DFT (PBEsol) gives ZrO2 (Pca2₁) doped with Ti at 6.25% of the cation sublattice ((111)-oriented film at +2% epitaxial strain, biaxial, one Zr30Ti2O64 special quasirandom structure, uniform switching through the t-phase) (remark: the same calculation in r2SCAN+rVV10 missed its lab check; real films switch at far lower fields) a theoretical intrinsic coercivity from the steepest slope of the polarization-reversal path, forward of 7.7 MV/cm and an intrinsic coercive field from max. dE/dP along the path, backward switching of 8.2 MV/cm.
CCSD(T)//ωB97X-D3(BJ) gives the reaction RuBr3(g) + e⁻ → RuBr2⁻(g) + Br(g) (remark: not checked against measurements) a thermodynamic energy threshold E_thr at 0 K of -0.85 eV.
optB88-vdW//r2SCAN+rVV10 predicts that HfCl4 adsorbed on a full inhibitor layer of dichlorodimethylsilane (bound by SiMe2Cl2 + H* → SiC2H6Cl* + HCl; 2.6 per nm²), less one molecule per cell, on amorphous Si3N4 with 4.3 NH2 and 4.3 NH per nm² (1.16 nm² cell) (remark: not checked against measurements; one patch of a glass that a learned potential made; the slab has a lower form) has a molecular adsorption energy (negative if bound) of -1.63 eV.
DFT (r2SCAN) predicts that an O atom (bonded to 2 In and 2 Zn; to 2 In and 1 Zn without the defect; 2.98 Å from the defect) at an O vacancy holding one H (charge -1; as H on metal; the missing O was bonded to 1 In, 1 Ga and 2 Zn; nearest metals Ga at 1.5 Å, In at 1.9 Å, Zn at 2.2 Å, In at 3.0 Å and In at 3.6 Å) in amorphous mixed oxide of indium, gallium and zinc in the atomic proportions 2:1:2 (remark: not checked against measurements; a learned potential made the glass; metals trap two of the electrons, and in HSE06 such forms are almost never as stable as charge +1; without the cell's charged background, about 0.2 eV higher per unit of positive charge; with the core hole its sign may differ) has an O 1s binding energy shift in the initial-state approximation, relative to the O mean in the pristine film of -0.71 eV and an initial-state oxygen 1s core-electron binding energy minus that of the same atom without the defect of -0.12 eV.
ωB97M-V//ωB97X-D3(BJ) gives the reaction BOCl2⁺(g, rearranged) → BOCl(g) + Cl⁺(g) (remark: not checked against measurements) an energy of dissociation at 0 K of 3.59 eV.
DD-PBE0 on HSE06 geometries predicts that the point defect C_i in 4H-SiC (4H, q = 0, S = 1, approx. Cs point group) (remark: such values missed their lab check; not corrected for spin contamination; values under 150 MHz may be the supercell's) has a spin-spin dipolar zero-field splitting parameter D of 2276 MHz and an unsigned ZFS E value (electron spin dipolar term only) of 70 MHz.
r2SCAN + transition-state theory with a kT/h prefactor predicts that an O vacancy near the interface of amorphous Al2O3 on amorphous SiO2 (5.2 Å into the amorphous Al2O3 from interface 1, total charge +1, reaction: H in the O vacancy → the vacancy + H on a nearby anion) (remark: one path at one site in one model; not checked against measurements) has a log10(kf/s⁻¹) with zero-point energy correction at 125 °C of -29.0 and a log10(kf/s⁻¹) with zero-point energy correction at 400 °C of -11.6.
PBEsol ΔSCF on r2SCAN+rVV10 geometries gives a surface N atom (bonded to 4 Ga; 2.5 Å below the surface's top heavy atom; one of 12 alike) of (3OH + H2O)/GaN(0001) with one adsorbate on each top-layer Ga (remark: its lab check passed, but had no case like this; the slab has an unscreened polarization field; the surface is metastable, as it has a lower form; the slab's own field lowers the top's lines by roughly 0.2 eV against the substrate's) a XPS chemical shift of N 1s from the substrate component of 0.02 eV.
rev-vdW-DF2 predicts that PO on Si-terminated MnP-type RhSi(011), axes b < a < c has a shortest O-Si distance (adsorbate O, surface Si) of 1.73 Å, a shortest P-Rh distance (adsorbate P, surface Rh) of 2.32 Å, a shortest P-Si distance (adsorbate P, surface Si) of 2.68 Å and an internal O-P bond length of the adsorbate of 1.67 Å.
r2SCAN ΔSCF on r2SCAN+rVV10 geometries predicts that a surface Hf atom (bonded to 6 O, and to O of the adsorbate; 1.6 Å below the adsorbate-free surface's top heavy atom) beside the adsorbed product of the step O-H* + Hf(MeCp)2Me(OMe) → O-Hf(MeCp)Me(OMe)* + MeCpH on hydroxylated monoclinic HfO2(-111) surface (2.3 terminal OH/nm², 2.3 bridging OH/nm²) (coverage 0.76 × 10¹⁴ cm⁻²) (remark: its lab check passed, but had no case like this; its calibration, in a metal, may not carry over; the product may have lower forms; less sure for a transition metal in a compound) has a Hf 4f7/2 core ionization energy (relative to the vacuum level of the surface with no adsorbate, calibrated using one experimental peak) of 21.48 eV.
r2SCAN on r2SCAN+rVV10 geometries gives one Ar atom in glassy SiO_x at x = 1.75 (Si40O70 structural model) (passing through a ring of 7 Si and 6 O at one periodic cell's bottleneck, centred 2.17 Å from the nearest atom of the undisturbed structure, closest contact 2.62 Å between Ar of the gas and O of the glass) (remark: not checked against measurements; the glass is a bond-switching model) a permeation energy barrier ΔE_perm (top of the easiest pathway through the glass, with the free gas as zero) of 1.62 eV and an Ea for diffusion (highest transition state on the easiest route through the glass vs. the most stable site) of 1.71 eV.
B2GP-PLYP-D3(BJ)//ωB97X-D3(BJ) gives gaseous GaCl2(OiPr) (name: dichloro(isopropoxo)gallium) (remark: not checked against measurements; the ion is at best metastable) an IP_ad of 9.76 eV.
r2SCAN on r2SCAN+rVV10 geometries predicts that a Si atom (in Cl3Si; bonded to 3 Cl, and to Si of the surface) of the adsorbed product of the step Si-H* + SiCl4 → Si-SiCl3* + HCl on 2×1-reconstructed Si(100) slab with both atoms of every dimer singly H-terminated (coverage 0.85 × 10¹⁴ cm⁻²) (remark: the product may have lower forms) has a ground-state q_Bader(Si) of 1.85 e, a final-state partial charge on Si from Bader analysis, including the charge of the core hole of 1.31 e and an adsorbate's uptake of Bader electrons in response to core ionisation (overstates the charge transfer) of 0.56.
DFT (r2SCAN) predicts that interstitial N in hcp Ru [P63/mmc] (in the lowest form on its migration path) (remark: a rival form or path lies close; the same calculation in PBEsol missed its lab check) has a minimum principal component of the elastic dipole tensor (positive = expansive) of 17.0 eV, a median of the three elastic dipole tensor eigenvalues (positive when the crystal tends to expand) of 17.0 eV and an elastic dipole tensor, max. principal value (> 0 for expansion) of 17.2 eV.
DFT (r2SCAN) gives a Ga atom (neighbours O at 1.83, 1.86 and 1.89 Å; H at 1.56 Å; nearest metal Zn at 2.99 Å; 1.56 Å from the defect) at interstitial H (charge -1; as H on metal; nearest metals Ga at 1.6 Å, Ga at 2.5 Å, In at 2.7 Å, Ga at 2.9 Å and Ga at 3.4 Å) in amorphous mixed oxide of indium, gallium and zinc in the atomic proportions 1:4:1 (remark: not checked against measurements; a learned potential made the glass; usually not the lowest form at this charge; without the cell's charged background, about 0.2 eV higher per unit of positive charge; with the core hole its sign may differ) a Ga 1s binding energy shift in the initial-state approximation, relative to the Ga mean in the pristine film of -0.27 eV and an initial-state gallium 1s core-electron binding energy minus that of the same atom without the defect of 0.01 eV.
ωB97M-V/SMD//B3LYP-D4 predicts that the first transition state in the aqueous cleavage of the Si-N bond of Si(NH2)-NH at a corner of the cage Si4(NH)6, whose other corners bear H (a cluster model of silicon nitride) by acid hydrolysis with H3O⁺ (3 further explicit waters, etchant at 1 mol/L, associative path; at this point: Si-O forms) has a Si–N(leaving group) Wiberg bond index of 0.51, an IAO atomic charge at the Si centre of 1.73 e, a leaving N atom charge (IAO) of -0.95 e and a Wiberg bond index of the forming Si–O bond of 0.13.
transition-state theory on rev-vdW-DF2//r2SCAN+rVV10 (no better than guessing on published processes) predicts that the initial uptake of HfCl4 with no inhibitor on clean (0001) surface of cobalt in comparison with amorphous SiO2 bearing 4.1 OH per square nanometer (precursor partial pressure 10 Pa) (remark: this method missed its lab check on sticking probabilities; first steps on ideal surfaces, not a film's selectivity; one patch of a glass that a learned potential made; the slab has a lower form; this approach missed its lab check on selectivity; uptake on Co(0001) may be too high) has a log10 of the relative uptake rate on Co(0001) versus SiO2 at 150 °C of 0.1 and a log10 of the relative uptake rate on Co(0001) versus SiO2 at 250 °C of 0.4.
LAK on r2SCAN geometries predicts that an O atom (bonded to 2 In and 2 Zn; 2.70 Å from the defect) at an O vacancy holding one H (charge -1; as H on metal; the missing O was bonded to 2 In, 1 Ga and 1 Zn; nearest metals Zn at 1.9 Å, Ga at 2.0 Å, In at 2.6 Å, In at 2.8 Å and Ga at 3.2 Å) in underdense amorphous InGaZnO4 of density 5.53 g/cm³ (remark: such values missed their lab check; a learned potential made the glass; metals trap two of the electrons, and in HSE06 such forms are almost never as stable as charge +1) has a NQCC C_Q for ¹⁷O of -2.35 MHz.
optB88-vdW//r2SCAN+rVV10 gives iodoethane adsorbed on amorphous Al2O3 surface with an OH density of 7.2 nm⁻² (lateral cell area: 1.11 nm²) (remark: not checked against measurements; one patch of a glass that a learned potential made; the slab has a lower form) a molecular adsorption energy (negative if bound) of -0.76 eV.
r2SCAN+rVV10 gives tetragonal P42/nmc Hf0.5Zr0.5O2 with Y substituting 6.25% of the cation sites and charge-compensating vacancies on 1.56% of the O sites (polar-phase (111) in-plane lattice, ε∥ = -1%, this phase in its lowest-energy epitaxial orientation, single quasirandom Hf15Zr15Y2O63 supercell) (remark: the tetragonal cell is distorted, and is tetragonal only on average) a mean BEC of Y of 3.98 e, a mean BEC of Hf of 5.24 e, a mean BEC of Zr of 5.37 e and a mean BEC of O of -2.65 e.
rev-vdW-DF2//r2SCAN+rVV10 predicts that a full inhibitor layer of 2,2,6,6-tetramethyl-3,5-heptanedione (enol) (bound by Hthd + OH* → C11H19O2* + H2O) on amorphous SiO2 surface with an OH density of 4.1 nm⁻² (1.45 nm² supercell, coverage of 1.4 molecules/nm²) (remark: r2SCAN+rVV10 missed its lab check on layers' densities and losses; one patch of a glass that a learned potential made; the full layer is unfavourable at 200 °C and 100 Pa; the slab has a lower form) has an average ΔE of reaction per molecule of 0.06 eV and a ΔE for re-adding the most weakly bound molecule to the layer of 0.28 eV.
DFT (r2SCAN) predicts that HfO2:Dy (Pca2₁, 12.5% cation-site substitution, 3.12% of O sites vacant for charge balance) (unstressed, one Hf28Dy4O62 SQS, uniform polarization inversion, polar → tetragonal → reversed polar) (remark: the same calculation in r2SCAN+rVV10 missed its lab check; real films switch at far lower fields) has a theoretical intrinsic coercivity from the steepest slope of the polarization-reversal path, forward of 10.3 MV/cm and an intrinsic coercive field from max. dE/dP along the path, backward switching of 2.9 MV/cm.
B3LYP-D4/C-PCM gives the fourth transition state in the aqueous cleavage of the Si-N bond of Si(NH2)3-NHSiH3 (a cluster model of silicon nitride) by HF with H3O⁺ (3 further explicit waters, etchant at 1 mol/L, its parts already together, associative path; at this point: H transfer) an internuclear distance of the scissile Si–N bond to the leaving group of 1.885 Å and an imaginary-mode frequency νi (magnitude) of 615 1/cm.
DFT (r2SCAN) predicts that an O atom (bonded to 2 Ga and 1 Zn; 3.08 Å from the defect) at an O vacancy holding one H (charge -1; as H on metal; the missing O was bonded to 3 Ga; nearest metals Ga at 1.4 Å, In at 2.1 Å, Zn at 2.4 Å, Ga at 3.3 Å and Ga at 3.4 Å) in amorphous In-Ga-Zn oxide (In:Ga:Zn = 1:3:2) (remark: such values missed their lab check; a learned potential made the glass; metals trap two of the electrons, and in HSE06 such forms are almost never as stable as charge +1) has a NQCC C_Q for ¹⁷O of 6.17 MHz and a quadrupole asymmetry parameter η of 0.22.
RPBE on rescaled rev-vdW-DF2 geometries predicts that Hf substituting for one Co atom at a depth of 4.3 Å in Co/Si-terminated CoSi(100) (remark: the same calculation in rev-vdW-DF2 missed its lab check on pure metals; the clean slab may be magnetic) has a Hf-on-Co substitutional formation energy E_form with chemical potentials from the elemental solids (Co ferromagnetic) of 2.55 eV.
r2SCAN+rVV10 predicts that TiBr4 on the bare RuAl(110) surface (adsorbed as the whole molecule, 1.00 per square nanometre) (remark: partly dissociated, with a bond stretched by over 18%; at best metastable, as a reacted form is lower in r2SCAN+rVV10) has a Bader net charge on the adsorbed molecule or its fragments of -0.78 e and a change in work function on adsorption (ΔΦ) of 0.04 eV.
HSE06 on r2SCAN geometries gives a Zn atom (bonded to 4 O; 3.85 Å from the defect) at an O vacancy holding one H (charge -1; as H on metal; the missing O was bonded to 4 Zn; nearest metals Zn at 1.4 Å, Zn at 1.6 Å, Zn at 1.8 Å, Zn at 2.2 Å and Zn at 3.6 Å) in a-Ga-Zn-O (cation ratio Ga:Zn = 1:5) (remark: such values missed their lab check; a learned potential made the glass; metals trap two of the electrons, and in HSE06 such forms are almost never as stable as charge +1; the sign means little, as η is near 1) a ⁶⁷Zn quadrupolar coupling constant C_Q of -35.8 MHz.
harmonic transition-state theory on rev-vdW-DF2 predicts that the reaction Ti(CH3CH(CH3)O)2(NH2)* → Ti(CH3CH(CH3)OH)(CH3CH(CH3)O)(NH)* on N/Ti-terminated TiN(100) (remark: this method missed its lab check on barriers) has a log10 of the rate constant of the forward reaction in s⁻¹ at 200 °C of -4.5, a log10 of the rate constant of the forward reaction in s⁻¹ at 300 °C of -1.4, a log10 of the rate constant of the forward reaction in s⁻¹ at 400 °C of 0.8 and a decadic logarithm of the backward rate coefficient in s⁻¹ at 300 °C of 12.6.
ωB97X-D3(BJ) predicts that the reactant complex (RC) for Si(OCH3)3(CH2CH2CH3) + SiH(OSiH3)3 → SiH(OCH3)2(CH2CH2CH3) + Si(OCH3)(OSiH3)3 in the gas phase (singlet; second reactant: a molecular model of a hydride; surface modeled: silica) has a Si–O distance (bond formed in the reaction) of 3.03 Å and a Si–O Mayer BO (bond made in the reaction) of 0.02.
HISS predicts that an O vacancy with 2 N in place of 2 O beside it near the interface of amorphous Al2O3 on amorphous InGaZnO4 (z = 5.1 Å into amorphous Al2O3, with z = 0 at interface 1) (remark: one site in one model; includes a wider rearrangement of the stack; the same calculation in HSE06 missed its lab check) has a defect level (+3/+2) above EV of a-InGaZnO4 of 2.44 eV.
hybrid DFT (HSE06) predicts that V_O–F complex near the a-HfO2/a-SiO2 interface (z = 0.3 Å into amorphous HfO2, with z = 0 at interface 1) (remark: one site in one model; a metastable level; its depth differs with its charge; this method missed its lab check) has a defect level (+1/0) above EV of a-HfO2 of 4.92 eV.
transition-state theory on ωB97M(2)//PBE0-D3(BJ) predicts that the gas-phase reaction MoO2HCl → MoO2 + HCl (remark: not checked against measurements; the saddle lies below the separated products; the products need a change of spin) has a log10 of the high-pressure-limit rate constant in s⁻¹ at 200 °C of -17.2, a log10 of the high-pressure-limit rate constant in s⁻¹ at 300 °C of -11.2 and a log10 of the high-pressure-limit rate constant in s⁻¹ at 400 °C of -7.2.